crystal	symmetry	case	theory	remark	surface energy [J/m²]
Cu2GaHf	P6_3/mmc	(11-21) face	r²SCAN	perhaps lowered by a distortion	1.95
Ag2CdGeSeTe3	Cm	(110) face	r2SCAN+rVV10	perhaps lowered by a distortion	0.42
Mg2Pd5Y	I4/mmm	(116) face	r²SCAN	-	1.43
Sc6Te2Zn	P-62m	(21-30) face	r²SCAN	-	1.04